First-principles data

| crystal | case | theory | remark | equilibrium charge state for E_F = E_VBM of a-InGaZn₄O₇ [e] | stable charge q with the Fermi energy at the amorphous InGaZn₄O₇ conduction-band edge [e] |
|---|---|---|---|---|---|
| interstitial O near the interface of amorphous Al2O3 on amorphous InGaZn4O7 | 6.7 Å into the amorphous InGaZn4O7 from interface 1, bonded to 2 O at charge +2, bonded to 1 Ga + 1 In + 2 Zn at charge -2 | hybrid DFT (HSE06) | one site in one model; shallow levels aren't counted | 2 | -2 |